DFT results

HSE06 + SOC predicts that the interface of ZnTe with Hg0.6875Zn0.3125S0.25Te0.75 grown on ZnTe(001) has an electron barrier from the first layer into the second of -1.562 eV, a hole barrier from the first layer into the second of -0.215 eV, a calculated first layer's gap of 1.989 eV and a calculated second layer's gap of 0.212 eV. HSE06 + SOC predicts that the interface of InxAl1−xP (x = 0.0625) with AlAs1−xPx (x = 0.3125) grown on GaAs(001) has an electron barrier from the first layer into the second of 0.223 eV, a hole barrier from the first layer into the second of -0.213 eV, a calculated first layer's gap of 1.919 eV and a calculated second layer's gap of 1.930 eV. a dielectric-dependent hybrid + SOC predicts that the interface of β-AlInxGa1−xO3 (x = 0.5) with β-Ga2O3 grown on β-Ga2O3(−201) has an electron barrier from the first layer into the second of -0.294 eV, a calculated first layer's gap of 5.128 eV and a calculated second layer's gap of 5.050 eV. HSE06 + SOC predicts that the interface of In0.375Al0.3125Ga0.3125As with In0.6875Al0.3125As0.6875P0.3125 grown on InP(001) has an electron barrier from the first layer into the second of 0.055 eV, a hole barrier from the first layer into the second of 0.127 eV, a calculated first layer's gap of 1.127 eV and a calculated second layer's gap of 1.308 eV. HSE06 + SOC predicts that the interface of In0.75Ga0.25As0.375P0.625 with InP grown on InP(001) has an electron barrier from the first layer into the second of 0.122 eV, a hole barrier from the first layer into the second of 0.227 eV, a calculated first layer's gap of 1.035 eV and a calculated second layer's gap of 1.384 eV. HSE06 + SOC gives the interface of AlP1−xSbx (x = 0.5625) with AlAs1−xSbx (x = 0.5625) grown on InP(110) an electron barrier from the first layer into the second of 0.099 eV, a hole barrier from the first layer into the second of -0.120 eV, a calculated first layer's gap of 1.420 eV and a calculated second layer's gap of 1.399 eV. HSE06 + SOC gives Al0.75Ga0.25As0.625Sb0.375/In0.25Ga0.75As on InP(001) an electron barrier from the first layer into the second of -0.854 eV, a hole barrier from the first layer into the second of -0.066 eV, a calculated first layer's gap of 1.528 eV and a calculated second layer's gap of 0.609 eV. HSE06 + SOC gives the interface of In0.1875Al0.6875Ga0.125N with AlxGa1−xN (x = 0.1875) grown on GaN(0001) an electron barrier from the first layer into the second of -0.022 eV, a calculated first layer's gap of 3.781 eV and a calculated second layer's gap of 3.572 eV. HSE06 + SOC predicts that the interface of In0.875Ga0.125As0.4375P0.5625 with InAs1−xPx (x = 0.3125) grown on InAs0.6875P0.3125(110) has an electron barrier from the first layer into the second of -0.026 eV, a hole barrier from the first layer into the second of -0.054 eV, a calculated first layer's gap of 0.685 eV and a calculated second layer's gap of 0.606 eV. HSE06 + SOC predicts that the interface of GaAs1−xSbx (x = 0.375) with InxGa1−xAs (x = 0.6875) grown on InP(001) has an electron barrier from the first layer into the second of -0.456 eV, a hole barrier from the first layer into the second of 0.297 eV, a calculated first layer's gap of 0.637 eV and a calculated second layer's gap of 0.477 eV. HSE06 + SOC gives the interface of HgxZn1−xSe (x = 0.125) with ZnS1−xTex (x = 0.625) grown on CdS(001) an electron barrier from the first layer into the second of 0.589 eV, a hole barrier from the first layer into the second of -0.401 eV, a calculated first layer's gap of 1.681 eV and a calculated second layer's gap of 1.870 eV. HSE06 + SOC predicts that the interface of AlxGa1−xAs (x = 0.25) with GaAs grown on GaAs(001) has an electron barrier from the first layer into the second of -0.174 eV, a hole barrier from the first layer into the second of -0.145 eV, a calculated first layer's gap of 1.623 eV and a calculated second layer's gap of 1.304 eV. Experiment gives the interface of GaAs with Al0.25Ga0.75As a conduction band offset of 0.2 eV (in size, approximate composition) and a valence band offset of 0.1 eV (in size, approximate composition). HSE06 + SOC gives the interface of GaP1−xSbx (x = 0.625) with InP grown on InP(001) an electron barrier from the first layer into the second of -0.406 eV, a hole barrier from the first layer into the second of 0.811 eV, a calculated first layer's gap of 0.979 eV and a calculated second layer's gap of 1.384 eV. HSE06 + SOC predicts that the interface of InP with In0.8125Ga0.1875As0.75P0.25 grown on InP(001) has an electron barrier from the first layer into the second of -0.323 eV, a hole barrier from the first layer into the second of -0.394 eV, a calculated first layer's gap of 1.384 eV and a calculated second layer's gap of 0.668 eV. HSE06 + SOC gives the interface of Si0.75Ge0.21875Sn0.03125 with Si1−xGex (x = 0.53125) grown on Si0.5Ge0.5(001) an electron barrier from the first layer into the second of 0.227 eV, a hole barrier from the first layer into the second of -0.147 eV, a calculated first layer's gap of 0.885 eV and a calculated second layer's gap of 0.965 eV. HSE06 + SOC predicts that the interface of InxGa1−xAs (x = 0.375) with AlSb grown on In0.6875Ga0.3125As(001) has an electron barrier from the first layer into the second of 0.985 eV, a hole barrier from the first layer into the second of -0.252 eV, a calculated first layer's gap of 0.460 eV and a calculated second layer's gap of 1.193 eV. HSE06 + SOC predicts that the interface of Al0.125Ga0.875As0.4375Sb0.5625 with In0.25Ga0.75As0.6875Sb0.3125 grown on InP(001) has an electron barrier from the first layer into the second of -0.388 eV, a hole barrier from the first layer into the second of 0.076 eV, a calculated first layer's gap of 0.861 eV and a calculated second layer's gap of 0.550 eV. HSE06 + SOC gives the interface of InxGa1−xSb (x = 0.0625) with In0.3125Al0.6875As0.4375Sb0.5625 grown on GaSb(001) an electron barrier from the first layer into the second of 0.276 eV, a hole barrier from the first layer into the second of 0.502 eV, a calculated first layer's gap of 0.499 eV and a calculated second layer's gap of 1.277 eV. HSE06 + SOC gives the interface of GaSb with InxAl1−xAs (x = 0.625) grown on GaSb(001) an electron barrier from the first layer into the second of -0.419 eV, a hole barrier from the first layer into the second of 0.628 eV, a calculated first layer's gap of 0.589 eV and a calculated second layer's gap of 0.798 eV. a dielectric-dependent hybrid + SOC gives the interface of AgNbO3 with SrSnxTi1−xO3 (x = 0.5) grown on KTaO3(001) (remark: this method failed a lab check: barrier for electrons) an electron barrier from the first layer into the second of 1.826 eV. a dielectric-dependent hybrid + SOC predicts that the interface of β-(AlxGa1−x)2O3 (x = 0.75) with β-(AlxGa1−x)2O3 (x = 0.125) grown on β-Al1.5Ga0.5O3(010) has an electron barrier from the first layer into the second of -1.337 eV, a calculated first layer's gap of 7.064 eV and a calculated second layer's gap of 5.528 eV. HSE06 + SOC predicts that CdS/Hg0.1875Zn0.625Cd0.1875S on GaAs(001) has an electron barrier from the first layer into the second of 0.261 eV, a hole barrier from the first layer into the second of -0.091 eV, a calculated first layer's gap of 2.043 eV and a calculated second layer's gap of 2.213 eV. HSE06 + SOC gives Si0.15625Ge0.84375/Ge on Ge(110) an electron barrier from the first layer into the second of 0.039 eV, a hole barrier from the first layer into the second of -0.108 eV, a calculated first layer's gap of 0.785 eV and a calculated second layer's gap of 0.716 eV. HSE06 + SOC predicts that the interface of ZnxMg1−xSe (x = 0.5) with Hg0.3125Zn0.6875S0.9375Se0.0625 grown on ZnSe(001) has an electron barrier from the first layer into the second of -0.849 eV, a hole barrier from the first layer into the second of -0.079 eV, a calculated first layer's gap of 2.867 eV and a calculated second layer's gap of 1.938 eV. HSE06 + SOC predicts that the interface of Ge with Hg0.25Zn0.75S0.5Se0.5 grown on GaAs(110) (remark: this method failed a lab check: barrier for electrons) has an electron barrier from the first layer into the second of -0.274 eV. HSE06 + SOC gives the interface of AlAs1−xSbx (x = 0.5) with Al0.8125Ga0.1875As0.4375Sb0.5625 grown on GaAs0.3125Sb0.6875(110) an electron barrier from the first layer into the second of 0.086 eV, a hole barrier from the first layer into the second of -0.135 eV, a calculated first layer's gap of 1.566 eV and a calculated second layer's gap of 1.517 eV. HSE06 + SOC gives the interface of GaAs1−xSbx (x = 0.375) with Al0.8125Ga0.1875As0.625Sb0.375 grown on InP(001) an electron barrier from the first layer into the second of 0.491 eV, a hole barrier from the first layer into the second of 0.394 eV, a calculated first layer's gap of 0.637 eV and a calculated second layer's gap of 1.522 eV. HSE06 + SOC predicts that the interface of MgS1−xSex (x = 0.8125) with HgxMg1−xS (x = 0.5625) grown on Hg0.5625Mg0.4375S(001) has an electron barrier from the first layer into the second of -1.423 eV, a hole barrier from the first layer into the second of -0.390 eV, a calculated first layer's gap of 3.613 eV and a calculated second layer's gap of 1.801 eV. HSE06 + SOC predicts that the interface of ZnS1−xSex (x = 0.875) with GaAs grown on Ge(110) (remark: this method failed a lab check: barrier for electrons) has an electron barrier from the first layer into the second of -0.047 eV. a dielectric-dependent hybrid + SOC predicts that the interface of YScO3 with KxNa1−xTaO3 (x = 0.5) grown on K0.5Na0.5TaO3(001) (remark: this method failed a lab check: barrier for electrons) has an electron barrier from the first layer into the second of -2.923 eV. HSE06 + SOC gives the interface of In0.6875Al0.1875Ga0.125As with Hg0.4375Cd0.0625Mg0.5S0.8125Se0.125Te0.0625 grown on InP(110) (remark: this method failed a lab check: barrier for electrons) an electron barrier from the first layer into the second of -0.141 eV. HSE06 + SOC gives the interface of GaAs1−xSbx (x = 0.6875) with InxAl1−xAs (x = 0.5625) grown on InP(110) an electron barrier from the first layer into the second of -0.205 eV, a hole barrier from the first layer into the second of 0.811 eV, a calculated first layer's gap of 0.693 eV and a calculated second layer's gap of 1.299 eV.